## Al2B4N5As (P3m1), on the lattice of Al2B4N5P
PBE+D3(BJ) results
remark: doubtful: the k-mesh, or the interpolation on it, may be too coarse
density of states within about 0.4 eV of the Fermi level: 0.165 states/eV per atom

## Ba2MnVO6 (Pmm2), (001) biaxial strain, ε = -1.5%
CHGNet 0.3.0 (machine-learned potential) results
energy relative to the unstrained cell: 2.933 meV/atom
mean in-plane stress, positive in tension: -2.311 GPa

## MgSnGe2O4 (I4mm), at 1.5 GPa
rev-vdW-DF2 results
lattice constant a: 3.711 Å
lattice constant c: 17.49 Å
density: 4.857 g/cm³
mean distance to the nearest neighbour: 2.049 Å
shortest distance from Mg to its first shell of neighbours: 1.961 Å
longest distance from Mg to its first shell of neighbours: 1.961 Å

## HfRuSi (F-43m)
r2SCAN results
volume: 18.0 Å³/atom

## TiNb2CN2 (P-3m1)
vdW-DF-cx results
remark: doubtful: it includes the strain energy of another functional's geometry
energy of formation: -1.44 eV/atom

## MgO (Fm-3m)
GLLB-SC results
mean electron mass: 0.41 m_e

## MnMoGe2 (P21)
PBE results
energy of formation: -0.11 eV/atom

## FeCo2Pt (P2/m), +1.12% shear deformation between [010] and [100]
PBEsol results
density of states within about 0.2 eV of the Fermi level: 0.911 states/eV per atom
mean Fermi velocity: 2.970 10⁵ m/s
spin polarisation near the Fermi level: -59.59 %
largest spin moment on one atom: 2.660 μB
energy relative to the unstrained cell: 0.574 meV/atom
shear stress: 1.426 GPa

## NaNbO3 (R3c)
PBEsol results
energy of formation: -2.58 eV/atom
observed: NaNbO3 (Pbcm): formation enthalpy = -1315.9 kJ/mol (298 K)

## HfGeTi2S8 (Pmm2)
r2SCAN+rVV10 results
density: 3.916 g/cm³
mean distance to the nearest neighbour: 2.373 Å
lattice constant a: 3.459 Å
lattice constant b: 4.867 Å
lattice constant c: 15.20 Å
mean distance from the S site to its first shell of neighbours: 2.422 Å

## ordered ZnSe0.5Te0.5 (Cm)
Stillinger-Weber (force field) results
energy relative to the P3m1 order: -5.169 meV/atom

## CoCu (P-6m2), (11-20) biaxial strain, ε∥ = -2.4%, ε⊥ = 0
r2SCAN results
net moment: 0.87 μB/atom